First-principles data

- amorphous phase of InGaZnO<sub>4</sub> (270 K/ps quench), O atom (bonded to 3 In and 1 Ga; 3.00 Å from the defect) at an O vacancy holding one H (charge +1; as H on metal; the missing O was bonded to 1 In, 1 Ga and 1 Zn; nearest metals Ga at 1.8 Å, Zn at 1.9 Å, In at 2.2 Å, Zn at 3.2 Å and Ga at 3.2 Å): r2SCAN (remark: such values missed their lab check; a learned potential made the glass) nuclear quadrupole coupling constant C_Q of ¹⁷O -2.58 MHz, EFG asymmetry parameter η 0.78